First-principles data

WCr2P3 in P-6m2, Pb-for-Cr substitution (Pb_Cr), 1 out of 8 by PET-OMat-S (machine-learned potential) → substitutional energy 5.98 eV
carbon in Fmmm, 2D sheet, 4 layers thick by optB88-vdW → cleavage energy 0.49 J/m^2
ordered Zr0.5Ti0.5Si in Pmn2_1, neutral interstitial Zr (Zr_i), cell size N_atoms = 32 by GGA-PBEsol → maximum displacement of a host atom from its unrelaxed position 3.347 Å
titanium monosilicide, thin film exposing the (010) face, thickness ~8 Å, Hf replacing the outermost Ti atoms by GGA-PBEsol → work function 3.65 eV
ordered CoGe0.125Si0.875 in R3, Fe-for-Co substitution (Fe_Co) (site 4 of 4), 1 out of 16 by GGA-PBE (remark: doubtful: it includes the strain energy of another functional's geometry) → substitutional energy 0.32 eV
ordered Mg0.2Cd0.4Zn0.4Te in Cm, neutral Zn vacancy (V_Zn) (site 1 of 2), 30-site supercell, all Δμ = 0 relative to the elemental phases by r²SCAN+rVV10 (remark: doubtful) → defect formation enthalpy ΔHf 2.76 eV
CdI2-type platinum diselenide, 2D sheet, 2 layers thick by LDA → EA 4.89 eV
beta-silicon nitride, (0001)-oriented surface, film 7.3 angstroms in thickness by PBE+D3 (remark: doubtful: it includes the strain energy of another functional's geometry) → surface energy per unit area 2.95 J/m^2 [expt.: Si3N4 (phase not stated): mean surface energy 1.8 J/m² (clean powder surface)]
ordered Ge0.5Si0.5O2 in C2, N-for-O substitution (N_O) (site 2 of 5), doped with 12.5% nitrogen by PBE+D3 → computed maximum bandgap in the neighbourhood of the Fermi energy 1.767 eV, computed ε(lowest unoccupied) − ε(highest occupied) 0.943 eV
ordered Sc0.6In0.4N in C2/m by HSE → computed maximum bandgap in the neighbourhood of the Fermi energy 2.786 eV, computed ε(lowest unoccupied) − ε(highest occupied) 2.786 eV
MoPt2-type VPt2, (001)-oriented surface, film 12.6 angstroms in thickness by GGA-PBEsol → surface energy per unit area 2.65 J/m^2
baddeleyite-type hafnium oxide, (001)-oriented surface, film 7.8 angstroms in thickness by SevenNet-l3i5 (machine-learned potential) → surface energy per unit area 1.22 J/m^2